Relaxed structures from a DFT study of AlH3(N(CH3)3) adsorbed on Al-terminated γ-TiAl(110) precovered with 8.8 CH3 per nm²

They can include metastable forms and reference structures, such as a clean host or a free molecule. Learned potentials proposed many of the starting structures, and made any amorphous part.

A slab (Al49C15H48NTi36), relaxed in rev-vdW-DF2 with the first 48 atoms held:
149
Lattice="12.1905 0 0 -4.0635 11.2331 0 0 0 30" pbc="T T F"
Al 0 1.404 6
Al 4.064 1.404 6
Al 8.127 1.404 6
Al 0 4.212 6
Al 4.064 4.212 6
Al 8.127 4.212 6
Al 0 7.021 6
Al 4.064 7.021 6
Al 8.127 7.021 6
Al 0 9.829 6
Al 4.064 9.829 6
Al 8.127 9.829 6
Ti 2.032 0 7.404
Ti 6.095 0 7.404
Ti 10.159 0 7.404
Ti 2.032 2.808 7.404
Ti 6.095 2.808 7.404
Ti 10.159 2.808 7.404
Ti -2.032 5.617 7.404
Ti 2.032 5.617 7.404
Ti 6.095 5.617 7.404
Ti -2.032 8.425 7.404
Ti 2.032 8.425 7.404
Ti 6.095 8.425 7.404
Al 0 1.404 8.808
Al 4.064 1.404 8.808
Al 8.127 1.404 8.808
Al 0 4.212 8.808
Al 4.064 4.212 8.808
Al 8.127 4.212 8.808
Al 0 7.021 8.808
Al 4.064 7.021 8.808
Al 8.127 7.021 8.808
Al 0 9.829 8.808
Al 4.064 9.829 8.808
Al 8.127 9.829 8.808
Ti 2.032 0 10.212
Ti 6.095 0 10.212
Ti 10.159 0 10.212
Ti 2.032 2.808 10.212
Ti 6.095 2.808 10.212
Ti 10.159 2.808 10.212
Ti -2.032 5.617 10.212
Ti 2.032 5.617 10.212
Ti 6.095 5.617 10.212
Ti -2.032 8.425 10.212
Ti 2.032 8.425 10.212
Ti 6.095 8.425 10.212
Al -0.036 1.392 11.644
Al 8.137 1.386 11.61
Al -0.026 4.196 11.59
Al 8.164 4.2 11.576
Al -0.027 7.05 11.577
Al 8.139 7.028 11.577
Al 8.113 9.856 11.611
Al 4.059 1.426 11.715
Al 4.069 4.238 11.718
Al 4.085 6.991 11.713
Al 4.08 9.778 11.662
Al -0.012 9.852 11.677
Ti 1.94 0.011 13.041
Ti 10.131 2.716 13.046
Ti 1.938 2.824 12.998
Ti 6.172 2.835 12.972
Ti -2.028 5.614 12.988
Ti 1.906 5.61 13.003
Ti 6.249 5.639 13.02
Ti 2.002 8.394 13.014
Ti 6.208 8.425 13.022
Ti -2.111 8.476 12.997
Ti 2.078 11.231 12.963
Ti 6.048 11.219 13.09
Al 8.245 4.209 14.269
Al -0.05 7.08 14.32
Al -0.077 4.229 14.387
Al 8.278 7.002 14.43
Al 3.982 9.773 14.55
Al 4.426 1.408 14.598
H -1.316 8.897 14.733
Al 8.034 9.816 14.7
Al 7.772 1.396 14.778
H 2.709 3.29 14.813
C 2.054 4.222 14.827
H 2.787 5.108 14.761
H 5.422 6.18 14.839
C -1.989 9.85 14.811
H -1.273 10.741 14.787
H 10.621 0.401 14.925
Al 0.636 1.433 14.883
C 9.982 1.373 14.883
H 10.665 2.313 14.897
C 6.186 7.024 14.884
H 5.592 8.002 14.878
Al 1.141 9.892 15.066
Al 5.69 3.809 15.262
Al 2.565 7.368 15.254
Al -1.86 5.819 15.792
H 1.764 4.261 15.893
H -2.198 9.799 15.891
H 9.717 1.387 15.953
H -0.587 4.47 16.015
H 6.479 6.995 15.951
H 8.922 6.933 16.063
H -0.602 6.995 16.071
C 3.804 1.586 16.531
C 4.321 9.606 16.558
C 7.701 9.656 16.708
H 3.026 0.842 16.753
C 7.513 1.436 16.8
H 3.378 2.569 16.78
H 5.073 10.357 16.833
C 0.422 1.663 16.87
H 4.732 8.631 16.858
H 7.068 8.787 16.947
C 0.594 9.705 16.992
H 6.617 0.857 17.069
C 5.447 4.396 17.146
C 2.737 6.79 17.145
H 7.175 10.535 17.109
H 4.634 1.405 17.231
H -0.623 1.772 17.201
H 7.359 2.454 17.187
H 0.975 2.56 17.194
H 3.43 9.79 17.175
H -0.38 10.171 17.197
H 4.389 4.618 17.349
H 2.194 5.852 17.348
H 0.522 8.649 17.29
H 8.63 9.548 17.296
H 0.849 0.809 17.417
H 8.346 1 17.375
H 6.024 5.303 17.392
H 3.785 6.639 17.439
H 9.827 3.387 17.537
H 8.331 4.371 17.592
H 1.328 10.197 17.651
H 5.742 3.599 17.845
H 2.329 7.571 17.804
N 10.124 5.455 17.874
C 9.321 4.221 18.041
H -0.235 4.403 18.08
H 8.433 6.718 18.139
H -0.126 6.169 18.344
H -2.18 7.51 18.389
C -0.738 5.274 18.515
C 9.439 6.586 18.553
H 9.199 3.977 19.111
H -0.871 5.119 19.599
H 9.372 6.38 19.634

A slab (Al49C15H48NTi36), relaxed in rev-vdW-DF2 with the first 48 atoms held:
149
Lattice="12.1905 0 0 -4.0635 11.2331 0 0 0 30" pbc="T T F"
Al 0 1.404 6
Al 4.064 1.404 6
Al 8.127 1.404 6
Al 0 4.212 6
Al 4.064 4.212 6
Al 8.127 4.212 6
Al 0 7.021 6
Al 4.064 7.021 6
Al 8.127 7.021 6
Al 0 9.829 6
Al 4.064 9.829 6
Al 8.127 9.829 6
Ti 2.032 0 7.404
Ti 6.095 0 7.404
Ti 10.159 0 7.404
Ti 2.032 2.808 7.404
Ti 6.095 2.808 7.404
Ti 10.159 2.808 7.404
Ti -2.032 5.617 7.404
Ti 2.032 5.617 7.404
Ti 6.095 5.617 7.404
Ti -2.032 8.425 7.404
Ti 2.032 8.425 7.404
Ti 6.095 8.425 7.404
Al 0 1.404 8.808
Al 4.064 1.404 8.808
Al 8.127 1.404 8.808
Al 0 4.212 8.808
Al 4.064 4.212 8.808
Al 8.127 4.212 8.808
Al 0 7.021 8.808
Al 4.064 7.021 8.808
Al 8.127 7.021 8.808
Al 0 9.829 8.808
Al 4.064 9.829 8.808
Al 8.127 9.829 8.808
Ti 2.032 0 10.212
Ti 6.095 0 10.212
Ti 10.159 0 10.212
Ti 2.032 2.808 10.212
Ti 6.095 2.808 10.212
Ti 10.159 2.808 10.212
Ti -2.032 5.617 10.212
Ti 2.032 5.617 10.212
Ti 6.095 5.617 10.212
Ti -2.032 8.425 10.212
Ti 2.032 8.425 10.212
Ti 6.095 8.425 10.212
Al -0.037 1.395 11.646
Al 8.139 1.387 11.612
Al -0.025 4.194 11.594
Al 8.162 4.199 11.581
Al -0.028 7.047 11.578
Al 8.139 7.025 11.576
Al 8.111 9.857 11.607
Al 4.06 1.422 11.711
Al 4.07 4.239 11.716
Al 4.086 6.993 11.712
Al 4.082 9.778 11.663
Al -0.01 9.851 11.674
Ti 1.942 0.01 13.029
Ti 1.944 2.826 12.996
Ti 6.167 2.831 12.968
Ti 1.91 5.611 13.004
Ti 6.243 5.64 13.02
Ti 10.16 5.603 12.99
Ti 2.001 8.393 13.014
Ti 6.212 8.425 13.024
Ti -2.11 8.476 12.981
Ti 2.082 11.227 12.963
Ti 10.13 2.717 13.065
Ti 6.052 11.22 13.092
Al 8.225 4.208 14.28
Al -0.063 7.078 14.317
Al -0.064 4.234 14.4
Al 8.286 7.012 14.425
Al 4.42 1.395 14.587
Al 3.981 9.775 14.552
H -1.32 8.893 14.72
Al 8.033 9.814 14.694
Al 7.768 1.4 14.779
H 2.73 3.296 14.804
C 2.07 4.225 14.826
H 2.799 5.114 14.759
H 5.433 6.188 14.84
C -1.992 9.848 14.796
H -1.273 10.736 14.775
H 10.623 0.393 14.926
Al 0.641 1.427 14.872
C 9.98 1.364 14.893
H 10.663 2.304 14.921
C 6.199 7.031 14.888
H 5.605 8.01 14.887
Al 1.151 9.892 15.069
Al 5.627 3.817 15.236
Al 2.546 7.369 15.26
Al -1.88 5.797 15.786
H 1.786 4.26 15.893
H -2.203 9.796 15.876
H 9.712 1.363 15.962
H -0.515 4.551 16.042
H -0.633 6.99 16.048
H 6.491 6.995 15.954
H 8.995 7.019 16.041
C 3.77 1.523 16.513
C 4.307 9.612 16.565
H 3.065 0.71 16.732
H 3.248 2.462 16.743
C 7.706 9.615 16.702
C 7.541 1.527 16.801
H 5.095 10.328 16.835
C 0.439 1.585 16.864
H 4.665 8.62 16.882
H 7.032 8.773 16.92
C 0.619 9.7 16.997
H 6.547 1.165 17.102
C 5.299 4.352 17.122
C 2.69 6.772 17.147
H 7.226 10.506 17.133
H 4.599 1.429 17.23
H 11.588 1.566 17.214
H 0.901 2.524 17.211
H 7.623 2.567 17.159
H 3.42 9.85 17.169
H -0.414 10.03 17.178
H 4.222 4.333 17.344
H 0.691 8.658 17.338
H 8.633 9.443 17.276
H 0.967 0.762 17.367
H 8.274 0.933 17.371
H 5.666 5.361 17.366
H 2.002 5.936 17.357
H 3.703 6.441 17.408
H 9.706 3.268 17.526
H 7.875 4.934 17.513
H 1.269 10.317 17.639
H 5.776 3.634 17.807
N 9.925 5.355 17.824
H 2.437 7.601 17.823
H -0.847 3.79 18.011
H 8.228 6.622 17.988
C 10.274 3.954 18.17
C 8.494 5.572 18.157
H -0.372 6.114 18.41
H -1.693 7.317 18.398
C -1.433 6.278 18.639
H 10.017 3.753 19.224
H 8.312 5.306 19.211
H -1.613 6.091 19.712

A slab (Al49C15H48NTi36), relaxed in rev-vdW-DF2 with the first 48 atoms held:
149
Lattice="12.1905 0 0 -4.0635 11.2331 0 0 0 30" pbc="T T F"
Al 0 1.404 6
Al 4.064 1.404 6
Al 8.127 1.404 6
Al 0 4.212 6
Al 4.064 4.212 6
Al 8.127 4.212 6
Al 0 7.021 6
Al 4.064 7.021 6
Al 8.127 7.021 6
Al 0 9.829 6
Al 4.064 9.829 6
Al 8.127 9.829 6
Ti 2.032 0 7.404
Ti 6.095 0 7.404
Ti 10.159 0 7.404
Ti 2.032 2.808 7.404
Ti 6.095 2.808 7.404
Ti 10.159 2.808 7.404
Ti -2.032 5.617 7.404
Ti 2.032 5.617 7.404
Ti 6.095 5.617 7.404
Ti -2.032 8.425 7.404
Ti 2.032 8.425 7.404
Ti 6.095 8.425 7.404
Al 0 1.404 8.808
Al 4.064 1.404 8.808
Al 8.127 1.404 8.808
Al 0 4.212 8.808
Al 4.064 4.212 8.808
Al 8.127 4.212 8.808
Al 0 7.021 8.808
Al 4.064 7.021 8.808
Al 8.127 7.021 8.808
Al 0 9.829 8.808
Al 4.064 9.829 8.808
Al 8.127 9.829 8.808
Ti 2.032 0 10.212
Ti 6.095 0 10.212
Ti 10.159 0 10.212
Ti 2.032 2.808 10.212
Ti 6.095 2.808 10.212
Ti 10.159 2.808 10.212
Ti -2.032 5.617 10.212
Ti 2.032 5.617 10.212
Ti 6.095 5.617 10.212
Ti -2.032 8.425 10.212
Ti 2.032 8.425 10.212
Ti 6.095 8.425 10.212
Al -0.037 1.395 11.646
Al 8.14 1.387 11.612
Al -0.025 4.194 11.594
Al 8.162 4.2 11.581
Al -0.028 7.047 11.577
Al 8.139 7.025 11.576
Al 8.111 9.857 11.607
Al 4.06 1.423 11.711
Al 4.071 4.239 11.716
Al 4.086 6.993 11.712
Al 4.083 9.778 11.663
Al -0.01 9.851 11.674
Ti 1.941 0.01 13.029
Ti 1.944 2.826 12.996
Ti 6.167 2.832 12.968
Ti 1.91 5.612 13.003
Ti 6.244 5.641 13.021
Ti 10.16 5.604 12.99
Ti 2.001 8.393 13.014
Ti 6.212 8.426 13.024
Ti -2.11 8.476 12.981
Ti 2.083 11.228 12.963
Ti 10.13 2.718 13.065
Ti 6.052 11.221 13.092
Al 8.227 4.209 14.281
Al -0.062 7.079 14.317
Al -0.063 4.234 14.399
Al 8.287 7.012 14.425
Al 4.419 1.395 14.586
Al 3.982 9.775 14.552
H -1.32 8.893 14.72
Al 8.034 9.815 14.694
Al 7.77 1.4 14.779
H 2.731 3.297 14.803
C 2.071 4.225 14.825
H 2.8 5.114 14.757
H 5.434 6.187 14.841
C -1.991 9.848 14.795
H -1.271 10.735 14.774
H 10.622 0.394 14.926
Al 0.642 1.428 14.873
C 9.981 1.366 14.893
H 10.665 2.306 14.919
C 6.199 7.031 14.889
H 5.605 8.01 14.887
Al 1.154 9.892 15.07
Al 5.63 3.816 15.238
Al 2.547 7.368 15.259
Al -1.878 5.796 15.785
H 1.787 4.26 15.893
H -2.203 9.797 15.875
H 9.716 1.367 15.963
H -0.514 4.549 16.04
H -0.629 6.989 16.046
H 6.491 6.996 15.955
H 8.995 7.018 16.043
C 3.77 1.522 16.512
C 4.306 9.608 16.565
H 3.067 0.708 16.733
H 3.247 2.46 16.743
C 7.706 9.618 16.701
C 7.55 1.533 16.803
H 5.094 10.323 16.837
C 0.441 1.589 16.864
H 4.663 8.616 16.881
H 7.033 8.775 16.921
C 0.625 9.703 16.999
H 6.547 1.2 17.111
C 5.311 4.346 17.126
C 2.694 6.766 17.144
H 7.226 10.51 17.131
H 4.6 1.429 17.229
H 11.59 1.575 17.215
H 0.907 2.527 17.209
H 7.664 2.57 17.159
H 3.418 9.845 17.169
H -0.413 10.015 17.177
H 0.715 8.665 17.346
H 8.633 9.448 17.277
H 0.965 0.765 17.369
H 8.269 0.918 17.367
H 4.236 4.326 17.354
H 5.679 5.354 17.37
H 2 5.934 17.354
H 3.706 6.426 17.399
H 7.892 4.899 17.521
H 9.753 3.27 17.558
H 1.265 10.336 17.636
H 5.793 3.626 17.806
N 9.934 5.364 17.828
H 2.451 7.595 17.824
H -0.809 3.827 18.03
H 8.214 6.599 17.977
C 10.309 3.974 18.191
C 8.499 5.556 18.157
H -0.379 6.165 18.409
H -1.722 7.343 18.378
C -1.444 6.312 18.634
H 10.06 3.783 19.248
H 8.32 5.3 19.215
H -1.623 6.135 19.708

A slab (Al49C15H48NTi36), relaxed in rev-vdW-DF2 with the first 48 atoms held:
149
Lattice="12.1905 0 0 -4.0635 11.2331 0 0 0 30" pbc="T T F"
Al 0 1.404 6
Al 4.064 1.404 6
Al 8.127 1.404 6
Al 0 4.212 6
Al 4.064 4.212 6
Al 8.127 4.212 6
Al 0 7.021 6
Al 4.064 7.021 6
Al 8.127 7.021 6
Al 0 9.829 6
Al 4.064 9.829 6
Al 8.127 9.829 6
Ti 2.032 0 7.404
Ti 6.095 0 7.404
Ti 10.159 0 7.404
Ti 2.032 2.808 7.404
Ti 6.095 2.808 7.404
Ti 10.159 2.808 7.404
Ti -2.032 5.617 7.404
Ti 2.032 5.617 7.404
Ti 6.095 5.617 7.404
Ti -2.032 8.425 7.404
Ti 2.032 8.425 7.404
Ti 6.095 8.425 7.404
Al 0 1.404 8.808
Al 4.064 1.404 8.808
Al 8.127 1.404 8.808
Al 0 4.212 8.808
Al 4.064 4.212 8.808
Al 8.127 4.212 8.808
Al 0 7.021 8.808
Al 4.064 7.021 8.808
Al 8.127 7.021 8.808
Al 0 9.829 8.808
Al 4.064 9.829 8.808
Al 8.127 9.829 8.808
Ti 2.032 0 10.212
Ti 6.095 0 10.212
Ti 10.159 0 10.212
Ti 2.032 2.808 10.212
Ti 6.095 2.808 10.212
Ti 10.159 2.808 10.212
Ti -2.032 5.617 10.212
Ti 2.032 5.617 10.212
Ti 6.095 5.617 10.212
Ti -2.032 8.425 10.212
Ti 2.032 8.425 10.212
Ti 6.095 8.425 10.212
Al 0.013 1.362 11.636
Al 4.062 1.451 11.648
Al -0.003 4.213 11.575
Al 8.146 4.199 11.596
Al -0.013 7.036 11.56
Al 8.139 7.046 11.601
Al -0.006 9.858 11.596
Al 8.117 1.373 11.654
Al 4.058 4.231 11.718
Al 4.055 6.992 11.725
Al 4.048 9.801 11.671
Al 8.147 9.832 11.662
Ti 10.186 2.783 12.886
Ti 1.952 2.82 13.016
Ti 1.884 5.607 13.034
Ti 6.21 5.589 13.043
Ti -2.019 5.662 12.963
Ti 1.941 8.435 12.999
Ti 6.165 8.383 13.026
Ti -1.982 8.506 13
Ti 1.948 11.231 13.049
Ti 6.088 11.192 13.01
Ti 2.124 0.019 13.067
Ti 6.117 2.771 13.067
Al 8.337 4.172 14.292
Al -0.079 7.064 14.328
Al -0.224 4.204 14.397
Al 8.261 7.009 14.413
Al -0.075 1.414 14.545
Al 4.029 9.779 14.535
Al 3.985 1.453 14.65
Al 0.175 9.792 14.745
H 6.746 0.279 14.801
H 6.94 2.116 14.814
H 5.489 6.082 14.774
H 5.491 7.932 14.823
H -2.772 8.999 14.758
C -2.008 9.856 14.841
C 6.137 1.295 14.853
H 2.463 3.24 14.888
C 1.872 4.221 14.872
H 2.642 5.066 14.855
C 6.21 7.034 14.868
H -2.623 10.837 14.863
Al 9.316 1.433 15.041
Al 6.909 10.064 15.141
Al 5.332 4.049 15.156
Al 2.551 7.463 15.254
Al -1.898 5.875 15.83
H 5.917 1.269 15.933
H 1.553 4.25 15.931
H -1.783 9.782 15.918
H -0.75 4.504 16.048
H 6.374 6.99 15.961
H 8.906 7.071 16.041
H -0.542 6.943 16.073
C 0.135 1.577 16.578
C 3.522 1.591 16.628
C 4.144 9.652 16.589
H 0.733 2.465 16.833
C 0.491 9.802 16.759
H 2.808 0.792 16.873
H 3.025 2.536 16.89
H 0.658 0.71 17.008
C 8.822 1.726 16.964
H 4.557 8.7 16.958
C 7.404 9.611 17.021
H 3.147 9.767 17.037
H 4.769 10.445 17.018
H 1.267 10.529 17.043
H 11.365 1.669 17.104
C 5.336 4.293 17.126
C 2.72 6.789 17.117
H 0.834 8.813 17.103
H 7.745 1.618 17.162
H 9.109 2.755 17.226
H 8.496 9.582 17.153
H 4.38 1.477 17.308
H 2.055 5.926 17.287
H 6.996 8.635 17.331
H 5.779 5.26 17.411
H 3.746 6.467 17.352
H -0.4 10.053 17.359
H 5.95 3.494 17.577
H 4.338 4.23 17.582
H 9.351 1.054 17.658
H 7.01 10.37 17.715
H 2.454 7.573 17.84
H 8.355 4.469 17.88
H 7.959 6.212 17.864
N 10.025 5.786 17.954
H -2.526 7.875 18.037
H 10.737 3.796 18.212
H -0.211 5.067 18.337
C 8.62 5.449 18.293
H -0.821 7.397 18.289
C -1.864 7.135 18.504
C -1.248 4.805 18.587
H 8.489 5.428 19.388
H -2.031 7.133 19.595
H -1.378 4.828 19.682

A slab (Al49C15H48NTi36), relaxed in rev-vdW-DF2 with the first 48 atoms held:
149
Lattice="12.1905 0 0 -4.0635 11.2331 0 0 0 30" pbc="T T F"
Al 0 1.404 6
Al 4.064 1.404 6
Al 8.127 1.404 6
Al 0 4.212 6
Al 4.064 4.212 6
Al 8.127 4.212 6
Al 0 7.021 6
Al 4.064 7.021 6
Al 8.127 7.021 6
Al 0 9.829 6
Al 4.064 9.829 6
Al 8.127 9.829 6
Ti 2.032 0 7.404
Ti 6.095 0 7.404
Ti 10.159 0 7.404
Ti 2.032 2.808 7.404
Ti 6.095 2.808 7.404
Ti 10.159 2.808 7.404
Ti -2.032 5.617 7.404
Ti 2.032 5.617 7.404
Ti 6.095 5.617 7.404
Ti -2.032 8.425 7.404
Ti 2.032 8.425 7.404
Ti 6.095 8.425 7.404
Al 0 1.404 8.808
Al 4.064 1.404 8.808
Al 8.127 1.404 8.808
Al 0 4.212 8.808
Al 4.064 4.212 8.808
Al 8.127 4.212 8.808
Al 0 7.021 8.808
Al 4.064 7.021 8.808
Al 8.127 7.021 8.808
Al 0 9.829 8.808
Al 4.064 9.829 8.808
Al 8.127 9.829 8.808
Ti 2.032 0 10.212
Ti 6.095 0 10.212
Ti 10.159 0 10.212
Ti 2.032 2.808 10.212
Ti 6.095 2.808 10.212
Ti 10.159 2.808 10.212
Ti -2.032 5.617 10.212
Ti 2.032 5.617 10.212
Ti 6.095 5.617 10.212
Ti -2.032 8.425 10.212
Ti 2.032 8.425 10.212
Ti 6.095 8.425 10.212
Al -0.006 1.374 11.594
Al 8.137 1.466 11.648
Al 0.022 4.213 11.594
Al 4.052 4.184 11.569
Al 4.056 6.989 11.601
Al 0.009 7.079 11.646
Al 4.089 9.832 11.599
Al 8.119 9.798 11.568
Al 4.055 1.373 11.655
Al 8.134 4.23 11.686
Al 8.123 6.985 11.657
Al 0.004 9.846 11.682
Ti 10.159 0.011 12.929
Ti 2.017 5.612 12.931
Ti 6.182 0.05 12.99
Ti 1.975 2.704 12.968
Ti 6.034 2.833 13.024
Ti 10.262 2.854 13
Ti 6.003 5.565 13.043
Ti -1.932 5.658 13.005
Ti 6.054 8.318 12.964
Ti -2.085 8.441 13.021
Ti 2.124 8.465 12.989
Ti -2.122 11.18 13.039
Al 3.853 4.162 14.237
Al 7.931 9.777 14.229
Al 4.077 1.357 14.544
Al 4.149 9.819 14.519
Al -0.219 1.349 14.643
Al 8.352 1.483 14.55
Al 0.123 4.197 14.583
Al 3.786 6.967 14.649
Al 8.14 6.973 14.552
Al 0.252 7.094 14.571
C 5.823 4.19 14.942
C -2.289 9.803 14.937
H 6.515 3.288 14.961
H 6.475 5.141 14.961
H -1.6 8.899 14.954
H -1.635 10.751 14.955
Al 9.394 4.238 15.135
Al 1.263 9.85 15.124
H 5.467 4.19 15.991
H -2.644 9.802 15.986
C 4.738 9.691 16.438
C 7.823 1.483 16.5
C 3.882 1.755 16.522
C 0.634 4.094 16.53
C -0.31 7.129 16.509
C 7.97 7.356 16.539
H 5.364 8.793 16.54
C -0.159 0.924 16.614
C 3.94 6.537 16.605
H 7.205 0.601 16.71
H 3.358 2.708 16.7
H 1.23 3.186 16.69
H -0.949 6.262 16.714
H 7.472 8.324 16.718
H 5.357 10.568 16.676
H 7.255 2.371 16.804
H 1.264 4.958 16.782
H 3.505 5.547 16.829
H -0.868 8.032 16.79
H 7.542 11.159 16.82
H 0.863 0.949 17.024
H 3.299 0.975 17.036
H 4.868 1.81 17.01
H 4.985 6.53 16.954
H 8.961 7.387 17.02
H 8.725 1.426 17.129
C 9.127 4.326 17.095
H 7.368 6.591 17.056
C 1.001 9.975 17.078
H 11.428 1.653 17.178
H -0.213 4.072 17.232
H 0.573 7.063 17.163
H 3.395 7.269 17.224
H 3.918 9.616 17.169
H 8.07 4.352 17.396
H -0.057 9.983 17.378
H 9.611 5.223 17.505
H 1.458 10.897 17.466
H 9.587 3.442 17.563
H 1.486 9.123 17.579
H 5.89 9.142 18.829
H 4.409 11.044 19.061
H 3.195 8.588 19.274
H 7.177 10.01 19.733
C 6.304 9.34 19.826
H 9.735 0.708 19.971
C 8.883 0.011 20.058
H 6.615 8.392 20.283
H 8.102 0.461 20.685
N 5.259 9.967 20.67
Al 3.644 8.693 20.82
H 4.359 7.396 21.446
H 2.685 9.558 21.779
C 5.797 10.223 22.027
H 6.665 10.901 21.974
H 6.103 9.27 22.478
H 5.013 10.676 22.646

A slab (Al49C15H48NTi36), relaxed in rev-vdW-DF2 with the first 48 atoms held:
149
Lattice="12.1905 0 0 -4.0635 11.2331 0 0 0 30" pbc="T T F"
Al 0 1.404 6
Al 4.064 1.404 6
Al 8.127 1.404 6
Al 0 4.212 6
Al 4.064 4.212 6
Al 8.127 4.212 6
Al 0 7.021 6
Al 4.064 7.021 6
Al 8.127 7.021 6
Al 0 9.829 6
Al 4.064 9.829 6
Al 8.127 9.829 6
Ti 2.032 0 7.404
Ti 6.095 0 7.404
Ti 10.159 0 7.404
Ti 2.032 2.808 7.404
Ti 6.095 2.808 7.404
Ti 10.159 2.808 7.404
Ti -2.032 5.617 7.404
Ti 2.032 5.617 7.404
Ti 6.095 5.617 7.404
Ti -2.032 8.425 7.404
Ti 2.032 8.425 7.404
Ti 6.095 8.425 7.404
Al 0 1.404 8.808
Al 4.064 1.404 8.808
Al 8.127 1.404 8.808
Al 0 4.212 8.808
Al 4.064 4.212 8.808
Al 8.127 4.212 8.808
Al 0 7.021 8.808
Al 4.064 7.021 8.808
Al 8.127 7.021 8.808
Al 0 9.829 8.808
Al 4.064 9.829 8.808
Al 8.127 9.829 8.808
Ti 2.032 0 10.212
Ti 6.095 0 10.212
Ti 10.159 0 10.212
Ti 2.032 2.808 10.212
Ti 6.095 2.808 10.212
Ti 10.159 2.808 10.212
Ti -2.032 5.617 10.212
Ti 2.032 5.617 10.212
Ti 6.095 5.617 10.212
Ti -2.032 8.425 10.212
Ti 2.032 8.425 10.212
Ti 6.095 8.425 10.212
Al -0.007 1.373 11.594
Al 8.138 1.465 11.647
Al 0.021 4.213 11.594
Al 4.052 4.183 11.569
Al 4.056 6.988 11.6
Al 0.009 7.079 11.645
Al 4.088 9.832 11.599
Al 8.119 9.798 11.568
Al 4.055 1.373 11.655
Al 8.134 4.229 11.685
Al 8.123 6.985 11.656
Al 0.004 9.846 11.682
Ti 10.157 0.009 12.929
Ti 2.016 5.611 12.931
Ti 6.184 0.05 12.989
Ti 1.974 2.704 12.967
Ti 6.035 2.831 13.023
Ti 10.261 2.853 13.001
Ti 6.004 5.563 13.041
Ti -1.933 5.658 13.004
Ti 6.053 8.318 12.963
Ti -2.086 8.441 13.021
Ti 2.123 8.463 12.989
Ti -2.122 11.18 13.039
Al 3.855 4.161 14.235
Al 7.929 9.777 14.229
Al 4.077 1.358 14.543
Al 4.149 9.818 14.519
Al -0.222 1.348 14.643
Al 8.356 1.481 14.556
Al 0.124 4.196 14.584
Al 3.794 6.966 14.643
Al 8.14 6.972 14.551
Al 0.249 7.093 14.57
C 5.825 4.188 14.94
C -2.292 9.803 14.937
H 6.516 3.285 14.959
H 6.477 5.139 14.96
H -1.602 8.899 14.955
H -1.639 10.752 14.956
Al 9.392 4.237 15.134
Al 1.253 9.849 15.119
H 5.469 4.187 15.989
H -2.647 9.802 15.986
C 4.722 9.68 16.442
C 7.82 1.478 16.504
C 3.88 1.765 16.519
C 0.632 4.091 16.532
C -0.312 7.125 16.508
C 7.966 7.356 16.538
H 5.351 8.784 16.54
C -0.165 0.919 16.613
C 3.944 6.525 16.598
H 7.198 0.598 16.71
H 3.36 2.721 16.692
H 1.225 3.181 16.693
H -0.95 6.257 16.713
H 7.465 8.322 16.716
H 5.334 10.556 16.697
H 7.253 2.368 16.807
H 1.264 4.954 16.785
H 3.512 5.532 16.817
H -0.872 8.027 16.79
H 7.532 11.155 16.817
H 4.99 6.52 16.947
H 0.857 0.94 17.025
H 3.291 0.99 17.034
H 4.865 1.817 17.009
H 8.956 7.39 17.02
H 8.718 1.417 17.139
C 9.121 4.326 17.093
H 7.366 6.589 17.053
C 0.979 9.981 17.07
H 11.424 1.65 17.179
H -0.216 4.071 17.233
H 0.571 7.06 17.162
H 3.396 7.251 17.22
H 3.893 9.593 17.162
H 8.063 4.352 17.392
H -0.082 9.996 17.362
H 9.604 5.225 17.504
H 1.437 10.901 17.459
H 9.58 3.443 17.564
H 1.454 9.128 17.577
H 5.75 8.806 18.815
H 4.463 10.841 19.094
H 3.031 8.487 19.252
H 7.117 9.522 19.733
C 6.182 8.94 19.814
H 9.874 0.353 20.017
C 4.893 10.976 20.094
H 6.398 7.955 20.249
H 8.226 0.253 20.734
N 5.205 9.648 20.676
Al 3.475 8.532 20.801
H 4.061 7.166 21.415
H 2.596 9.472 21.765
C 5.768 9.818 22.035
H 6.697 10.411 21.994
H 5.981 8.83 22.462
H 5.032 10.33 22.668
